DFT results

Ba3Au2Cu2As4 (barium gold copper arsenide) (P-3m1); TPSS; density of states within about 0.4 eV of the Fermi level: 0.437 states/eV per atom
B2S2Te9 (C2); r2SCAN+D3(BJ); density of states within about 0.4 eV of the Fermi level: 0.445 states/eV per atom
GeSnTe3 (P-31m); LAK; density of states within about 0.4 eV of the Fermi level: 0.303 states/eV per atom
Ti-Ir-Pt compound TiIrPt2 (P4/mmm); rev-vdW-DF2; density of states within about 0.4 eV of the Fermi level: 0.511 states/eV per atom
AuBiGe (P3m1); DFT (PBEsol); density of states within about 0.4 eV of the Fermi level: 0.456 states/eV per atom
Mn-Co-Al compound MnCo2Al3 (Cmmm); HSE06 hybrid DFT (remark: not the ground state); density of states within about 0.4 eV of the Fermi level: 0.259 states/eV per atom; largest spin moment on one atom: 3.663 μB
La3Au2Zn (P4/mmm); r2SCAN meta-GGA; density of states within about 0.4 eV of the Fermi level: 0.834 states/eV per atom; highest zone-centre vibration of the computed cell: 135.2 cm⁻¹
HfTi4S4Se6 (P3m1), -3.6% uniaxial strain along [1-100]; v2-sregTM; density of states within about 0.4 eV of the Fermi level: 0.299 states/eV per atom
Hf-Ti-Zn compound HfTiZn2 (P4/mmm); PBEsol+SOC; density of states within about 0.4 eV of the Fermi level: 0.864 states/eV per atom
AgAl4Au4Sr2Zn (C2/m), P = 2 GPa; r2SCAN meta-GGA; density of states within about 0.4 eV of the Fermi level: 0.301 states/eV per atom
V-Zn-Al-Ga compound V3Zn6Al2Ga (C2/m), -1.5% (001) biaxial strain; r2SCAN meta-GGA; density of states within about 0.4 eV of the Fermi level: 0.321 states/eV per atom; energy relative to the unstrained cell: 5.881 meV/atom; mean in-plane stress, positive in tension: -4.793 GPa
AlCa3Ga2La3Si3 (C2); DFT (PBEsol); density of states within about 0.4 eV of the Fermi level: 0.578 states/eV per atom; shear modulus (Hill average): 34.58 GPa; Young's modulus (Hill average): 86.11 GPa; highest zone-centre vibration of the computed cell: 336.9 cm⁻¹; energy of mixing from CaLaGaSi and CaLaAlSi in the Amm2 structure: 0.953 meV/atom; Poisson's ratio (Hill average): 0.245
Mo2Si (molybdenum silicide) (I4/mcm); vdW-DF3-opt1; density of states within about 0.4 eV of the Fermi level: 0.749 states/eV per atom
SnSi4Ge3C2 (Imm2); HISS; density of states within about 0.4 eV of the Fermi level: 0.093 states/eV per atom; energy of mixing from SnSi4Ge5 and SnSi4C5 in the Imm2 structure: 331.4 meV/atom
CrRh2Sn (I4/mmm), +2% uniaxial strain along [110], other dimensions held; TM; density of states within about 0.4 eV of the Fermi level: 0.554 states/eV per atom; largest spin moment on one atom: 2.909 μB
C2Co4LaNi2Sc (I4/mmm); HSE06 hybrid DFT; density of states within about 0.4 eV of the Fermi level: 0.253 states/eV per atom; highest zone-centre vibration of the computed cell: 704.0 cm⁻¹
Ge4SiSn7 (P3m1), +2.4% biaxial strain parallel to (0001), zero out-of-plane strain; WC; density of states within about 0.4 eV of the Fermi level: 0.130 states/eV per atom
Ag-Au-In compound Ag2Au4In (Cm); HISS; density of states within about 0.4 eV of the Fermi level: 0.228 states/eV per atom; energy of mixing from Ag6In and Au6In in the C2/m structure: -44.97 meV/atom
BaCd3O4 (barium cadmium oxide) (Cmmm); LDA+U; density of states within about 0.4 eV of the Fermi level: 0.137 states/eV per atom
HfWMo2Te8 (C2); SCAN; density of states within about 0.4 eV of the Fermi level: 0.527 states/eV per atom
V-Ag compound V5Ag (P2/m); r2SCAN meta-GGA; density of states within about 0.4 eV of the Fermi level: 0.970 states/eV per atom
La-Ag-Cu-Zn compound LaAgCuZn3 (Amm2); rev-vdW-DF2; density of states within about 0.4 eV of the Fermi level: 0.468 states/eV per atom
Ta-Nb-Mo-Rh compound TaNb2Mo2Rh (I4mm); DFT-LDA; density of states within about 0.4 eV of the Fermi level: 0.711 states/eV per atom
Zr-Nb-W compound ZrNbW (Imma); r2SCAN meta-GGA; density of states within about 0.4 eV of the Fermi level: 1.075 states/eV per atom
Fe-Ga-Pb compound Fe3GaPb2 (P6/mmm); HSE06 hybrid DFT; density of states within about 0.4 eV of the Fermi level: 0.410 states/eV per atom; largest spin moment on one atom: 3.108 μB
PtSi2 (platinum silicide) (Fm-3m); DFT (PBEsol); density of states within about 0.4 eV of the Fermi level: 0.314 states/eV per atom; highest zone-centre vibration of the computed cell: 410.2 cm⁻¹
Y-Lu-Zn-In compound YLuZnIn (I4/mmm); rev-vdW-DF2; density of states within about 0.4 eV of the Fermi level: 0.645 states/eV per atom
Fe-In-Pb compound Fe6In5Pb (Immm); HISS; density of states within about 0.4 eV of the Fermi level: 0.288 states/eV per atom; spin polarisation near the Fermi level: -11.56 %; largest spin moment on one atom: 2.919 μB
SrMg6Ga2 (P4/mmm); SCAN; density of states within about 0.4 eV of the Fermi level: 0.367 states/eV per atom
Ge4Pb7Si (P3m1), using the Sn7Ge4Si cell parameters; DFT (PBEsol); density of states within about 0.4 eV of the Fermi level: 0.293 states/eV per atom
Fe-Pt-Ni compound FePt2Ni (C2/m); PBEsol+SOC; density of states within about 0.4 eV of the Fermi level: 1.108 states/eV per atom; largest spin moment on one atom: 2.924 μB; largest orbital moment on one atom, in size: 0.066 μB
Mg-Zr-Rh compound MgZrRh (P4/nmm); HSEsol; density of states within about 0.4 eV of the Fermi level: 0.417 states/eV per atom